Simulation summary

At the r²SCAN+rVV10 level, the reaction Zr-O + H2S → Zr-SH + H-O of one molecule with one Zr-O bond in ZrO2 glass (for one 2.04 Å Zr–O linkage taken as typical, its attacked Zr starting with 6 bonds to O and its outgoing O with 3 to Zr at 106° and 142° to the linkage, once the molecule has reacted) (remark: a learned potential made the glass; other bonds change too; the attacked bond doesn't fully break) shows a distance of the departing oxygen atom from the attacked zirconium atom of 2.20 Å, a d(Zr–S) between the attacked atom and the S from the molecule of 3.00 Å, a r(S_mol···H_transferred) of 3.96 Å and a distance of the transferred hydrogen atom from the leaving oxygen atom of 1.00 Å.